DFT results

[PBEsol] Ba₂NbO₆Ti (Fm-3m), neutral barium self-interstitial (Baᵢ), 30 atoms per supercell, pure elements as reference: energy of formation = 9.95 eV
[r²SCAN] Zr6MnSn2 (P-62m), neutral Mn-on-Sn antisite, 27-atom cell, from the pure elements (remark: doubtful: the cells may be in different spin or electronic states, so their differences needn't come from the stated change): energy of formation = 1.23 eV
[r2SCAN+rVV10] AuNiTe₄ (P2/m), neutral hydrogen interstitial (Hᵢ), 24 atoms per supercell, pure elements as reference: energy of formation = 0.61 eV
[PBEsol] Ba2CaAg2S4 (C2/m), neutral Ca vacancy, 36-atom cell, from the pure elements: energy of formation = 6.09 eV